{"compound": "WO3", "space_group": "P2/c", "measured": "WO3 (P21/c): band gap 2.7 eV (indirect)", "method": "r2SCAN", "calculated band gap [eV]": 2.24}
{"compound": "NbMgBa₂O₆", "space_group": "Fm-3m", "method": "r2SCAN", "calculated band gap [eV]": 0.00}
{"compound": "Pb4MgSeS4", "space_group": "I4/m", "method": "HSE06", "calculated band gap [eV]": 1.58}
{"compound": "ScTiO₅B", "space_group": "Cc", "method": "HSE06", "calculated band gap [eV]": 4.36}